Calculated properties

* Sr$_{2}$Li$_{3}$NaO$_{4}$ (space group Cm): PBEsol conduction-band effective mass 0.44 m_0
* FrGaS2 (space group C2/c): MS1 conduction-band effective mass 0.30 m_0
* KAsS$_{2}$ (space group P-3m1): LDA conduction-band effective mass 0.20 m_0
* AlGeTe (space group R-3m): HLE16 conduction-band effective mass 0.10 m_0
* BiSnTe$_{3}$ (space group R-3): r2SCAN+D3(BJ)-ATM conduction-band effective mass 0.10 m_0
* Hf$_{2}$PbSrS$_{4}$O$_{2}$ (space group Imm2): AK13 (remark: doubtful) conduction-band effective mass 0.45 m_0
* TlAgRb$_{2}$I$_{4}$ (space group P2/m): PBEsol conduction-band effective mass 0.41 m_0
* TiW2O8 (space group P-3m1): rVV10 conduction-band effective mass 0.90 m_0
* LaRhH6 (space group R-3m): SG4 conduction-band effective mass 0.50 m_0
* Y$_{2}$MgGeO$_{6}$ (space group R-3): r²SCAN conduction-band effective mass 2.41 m_0
* SnHgLi$_{2}$SeTe$_{3}$ (space group Cm): HSE06 (remark: doubtful) conduction-band effective mass 0.15 m_0
* AsClHg₃I₂ (space group Pm, monoclinic): r2SCAN+SOC conduction-band effective mass 0.10 m_0
* Zn2Cd2SeTe3 (space group Amm2): TASK conduction-band effective mass 0.16 m_0
* AlSnNaF$_{6}$ (space group P1): SG4 (remark: doubtful) conduction-band effective mass 0.80 m_0
* AlAuS$_{2}$ (space group Ibam): LDA conduction-band effective mass 0.33 m_0
* NbNaRb$_{2}$Se$_{4}$ (space group I-42m): MS1 conduction-band effective mass 0.90 m_0